Computed values

| Crystal | Case | Method | Remark | Surface coverage that minimizes the energy per molecule (out of 3.22, 4.02 and 4.6) [molecules/nm²] |
|---|---|---|---|---|
| bare Rh(111) | ordered monolayer of the phosphonic acid C8H19O3P (R-PO(OH)2 → RPO3H* + ½ H2, R = octyl) | rev-vdW-DF2 | this kind of calculation missed its lab check | 4.02 |